compound; space group; functional; result
ordered Sn0.5Si0.25Ge0.25O2; Immm, No. 71; GGA-PBEsol; "density ρ 6.225 g cm⁻³; average nearest-neighbor distance 1.869 Å; length of lattice vector a 6.010 Å; b lattice parameter 6.375 Å; unit-cell edge length c 6.491 Å; average distance between Ge and its 6 nearest neighbours 1.925 Å"
ordered Si0.5Ge0.5O2; P63, No. 173; GGA-PBE; "density ρ 2.662 g cm⁻³; average nearest-neighbor distance 1.656 Å; length of lattice vector a 5.133 Å; unit-cell edge length c 9.005 Å; average distance between Si and its 4 nearest neighbours 1.640 Å"
HfWIr2O8; Pmmm, No. 47; GGA-PBEsol; "density ρ 10.74 g cm⁻³; average nearest-neighbor distance 1.988 Å; length of lattice vector a 3.134 Å; b lattice parameter 6.534 Å; unit-cell edge length c 6.606 Å; average distance between Ir and its 6 nearest neighbours 2.026 Å"
Nb5VN6; P-6; r²SCAN; "density ρ 7.480 g cm⁻³; average nearest-neighbor distance 2.070 Å; length of lattice vector a 5.179 Å; unit-cell edge length c 5.730 Å; average distance between Nb and its 3 nearest neighbours 2.106 Å"